Calculated properties

ωB97X-D3(BJ) gives the reaction Cu(acac) + CH3CH2I → Cu(C2H5)(acac)I in the gas phase (acac: acetylacetonate) a first reactant's Hirshfeld charge on copper of 0.41 e, a length of the carbon–iodine bond that reacts in the second reactant of 2.13 Å, a Mayer bond order (MBO) of the reactive C–I bond in the second reactant of 1.03 and a C Hirshfeld charge (reaction site, second reactant) of -0.08 e.